Task: estimate the r2SCAN result for Li2Au2SnPbO4 (space group C2, No. 5).
Answer: lowest q = 0 optical phonon frequency ν_opt (minus sign if imaginary) -25.27 cm-1, average ε_∞ 6.560 and long-wavelength index of refraction (isotropic average) 2.561